First-principles data

Ga₃InMg₄Sb₄Se₄ (space group Pm, monoclinic) / HSE06 with spin-orbit coupling / density-of-states mass of the n side's electrons: 0.15 mₑ / calculated excess of its least direct gap over that gap: 0.00 eV
Ga₂Zn₂O₅ (space group R3m, rhombohedral) / HSE06 with spin-orbit coupling / density-of-states mass of the n side's electrons: 0.27 mₑ / calculated excess of its least direct gap over that gap: 0.00 eV